Calculated properties

compound & symmetry & case & method & remark & result \\
\hline
CuPt3Pd3Co4Fe & Pm & - & r²SCAN & doubtful: the k-mesh, or the interpolation on it, may be too coarse & a-axis lattice constant 5.456 Å; lattice parameter b 2.720 Å \\
GaPdRuHf & I-4m2 & Zr_Hf, 1 in 8 & r²SCAN & - & a-axis lattice constant 4.229 Å; cell length c 6.986 Å; average bond length at the dopant site (12 nearest neighbors) 2.834 Å; relative change in volume per atom 0.186 % \\
GaTlF6 & R-3 & Hg_Tl, 1 in 4 & r²SCAN & - & a-axis lattice constant 5.099 Å; cell length c 14.14 Å; average bond length at the dopant site (6 nearest neighbors) 2.189 Å; relative change in volume per atom -0.405 % \\
CdSrRaSb2 & Cmc21 & As_Sb (8-fold site), 1 in 12 & r²SCAN & - & a-axis lattice constant 4.866 Å; lattice parameter b 19.15 Å; cell length c 7.816 Å; average bond length at the dopant site (8 nearest neighbors) 3.269 Å; relative change in volume per atom -1.319 % \\
Cu2Ni7 & P-62m & - & r²SCAN & - & a-axis lattice constant 6.815 Å; cell length c 2.422 Å \\
ordered Ga0.5Al0.5As0.125Sb0.875 & Cm & Ge_Al (site 4 of 4), 1 in 12 & r²SCAN & - & a-axis lattice constant 14.30 Å; lattice parameter b 4.336 Å; cell length c 14.91 Å; average bond length at the dopant site (4 nearest neighbors) 2.662 Å; relative change in volume per atom 0.524 % \\
Ni3RuSi8 & Fmmm & - & r²SCAN & - & a-axis lattice constant 7.694 Å; lattice parameter b 7.694 Å; cell length c 10.85 Å \\
Hf2TiSiO8 & Cmm2 & - & r²SCAN & - & a-axis lattice constant 6.481 Å; lattice parameter b 6.531 Å; cell length c 6.058 Å \\